According to SevenNet-0 (machine-learned potential), Sr₂HfBiO₆ (space group P1̄, no. 2) has a bulk elastic modulus of 130 GPa.